DFT results

Compound, Space group, Theory, Frequency of the lowest Γ-point optical mode (negative values denote imaginary frequencies) [cm⁻¹]
hexagonal Ni2Cu2InSb, P-6m2, PET-OMat-S (machine-learned potential), 19.60